| formula | space group | method | formation energy referenced to the R3c phases of ScGaS$_{3}$ and AlGaS$_{3}$ [meV/atom] |
|---|---|---|---|
| rhombohedral AlGa$_{2}$S$_{6}$Sc | R3, no. 146 | DFT-PBE | 5.030 |